Computed values

We ran PBEsol on Co at the Σ7 (321)[-111] symmetric tilt grain boundary in fcc Rh (1.23 solute atoms per nm²) (remark: the same calculation in r2SCAN missed its lab check) and found that its segregation energy at the most stable site, relative to the most stable site in bulk Rh (negative = bound) is -0.33 eV.